DFT results

ωB97M-V/C-PCM//B3LYP-D4 run on aqueous oxidation of the Si-P bond of Si(OH)3-PH2 (a cluster model of phosphorus-doped silicon) by H2O2, 3 further explicit waters, etchant at 1 mol/L, a second alternative to the lowest path found, multistep oxidation (remark: this method missed its lab check; probably too high, as this functional overestimates saddles with a long O-O bond) finished: activation free energy at 25 °C (largest rise from the reactants or any earlier minimum) = 117.4 kJ mol⁻¹